First-principles data

* the reaction Si2H6* → 2 SiH3* on Cu(111): harmonic transition-state theory on rev-vdW-DF2 (remark: this method missed its lab check on barriers; it probably has a faster way to split) common logarithm of the rate constant of the back reaction in s⁻¹ per site, at 300 °C and unit coverages 9.7, log10 of the fraction of gas-phase collisions with the surface that lead to reaction at 300 °C 0.0
* diamond (C), $\mathrm{Ti_{C}}$ defect, charge -1, spin 1/2, about D2d symmetry, nucleus: Ti with 12 C at 1.85 to 2.58 Å, part of the defect and with the most spin: DFT-HSE06 Voronoi spin population of the atom 0.737 electrons, spin-up minus spin-down s occupation in the atom's PAW sphere 0.009 electrons, local p-channel spin population (PAW-sphere projection) 0.003 electrons, d-orbital spin population in the atom's PAW sphere 0.742 electrons
* Ne + Rb system (two neutral atoms in free space), lowest electronic state found, positive if the Rb end is positive: scalar-relativistic r2SCAN electric dipole moment at an internuclear distance of 3 Å -1.12 D
* wet-chemical oxidation of the Si-C bond in a SiOCH low-k dielectric (Si(OH)$_3$-CH$_3$ cluster) by aqueous H$_2$O$_2$, 3 further explicit waters, etchant at 1 mol/L, multistep oxidation: DLPNO-CCSD(T)/CBS//B3LYP-D4 plus ωB97M-V/SMD solvation (remark: this method missed its lab check) activation free energy at 25 °C (largest rise from the reactants or any earlier minimum) 170.5 kJ/mol, decadic logarithm of the Eyring–Polanyi rate per bond in s⁻¹ at 25 °C with etchant at 1 mol dm⁻³ -17.1